DFT results

[DD-PBE0 on HSE06 geometries] wurtzite AlN, Hf–Y complex (Hf_Al–Y_Al), charge -1, spin 1, about Cs symmetry, nucleus: Y with 5 N at 2.18 to 2.97 Å, part of the defect, 2.92 Å from the atom with the most spin (remark: hardly checked against measurements for such a metal; the orbital term is left out, and may be large; the isotropic part lacks core polarization): ⁸⁹Y Fermi contact coupling a_iso = -16.8 MHz, axial component b of the ⁸⁹Y hyperfine tensor (where A∥ = a + 2b) = -3.51 MHz